Crystal & System & Method & Remark & Activation energy for permeation, from the gas phase to the top of the easiest path through the glass [eV] & Migration barrier from the lowest-energy site to the highest saddle point on the most favorable path through the glass [eV] \\
\hline
SiO$_{2}$ in the amorphous state & one Ne atom, diffusion bottleneck of a single cell, in an Si7O7 ring, centered 2.26 Å from the closest atom of the guest-free glass, closest contact d(Ne–O) = 2.43 Å & PBE0-D3(BJ) on r²SCAN+rVV10 geometries & not checked against measurements; a learned potential made the glass & 0.38 & 0.47 \\